Simulation summary

r2SCAN, from the optical spectrum predicts that W₂FeO₆ in Immm (wavelength: 633, thickness: 10) has a plasma energy of the free electrons of 3.60 eV. r2SCAN, from the optical spectrum gives Nd14Bi6O15 in Amm2 a plasma energy of the free electrons of 4.09 eV. r2SCAN, from the optical spectrum predicts that In3HfO6 in R-3 has a plasma energy of the free electrons of 2.26 eV. r2SCAN, from the optical spectrum gives Ti₁₅ScMg₃N₂₀ in R3m a plasma energy of the free electrons of 4.53 eV. r2SCAN+rVV10, from the optical spectrum predicts that KLi2Ba3Ag2Po2Te6 in Cmm2 has a plasma energy of the free electrons of 4.57 eV. r2SCAN, from the optical spectrum gives In₄ZnAg in P4/nbm a plasma energy of the free electrons of 7.88 eV. r2SCAN, from the optical spectrum gives SnAl₃Cu₉ in P4̄3m a plasma energy of the free electrons of 3.97 eV. PBEsol, from the optical spectrum gives Ti₃MgN₄ in Pm3̄m (wavelength: 633, thickness: 10) a plasma energy of the free electrons of 5.69 eV. r2SCAN, from the optical spectrum predicts that NaLi3Cu2Sn2 in R3m has a plasma energy of the free electrons of 6.11 eV. r2SCAN, from the optical spectrum gives Zr₃As₂Se₂ in R3̄m a plasma energy of the free electrons of 2.85 eV. r2SCAN, from the optical spectrum gives CaY3Te4 in Pm-3m a plasma energy of the free electrons of 4.99 eV. r2SCAN, from the optical spectrum predicts that Ir₂NiSc₄ in R3̄m has a plasma energy of the free electrons of 4.11 eV.